Computed values

When CH2CH2OH adsorbed on a Ru(0001) slab already carrying 1.9 chd per nm² (1.59 nm² cell, chd: 1,3-cyclohexadiene) is calculated with r²SCAN+rVV10//rev-vdW-DF2 (remark: the same calculation in rev-vdW-DF2 missed its lab check on clean surfaces; the clean surface's cell may differ in width), the change in adsorbate binding energy from the clean surface (positive = weakened, negative = strengthened) is 0.44 eV.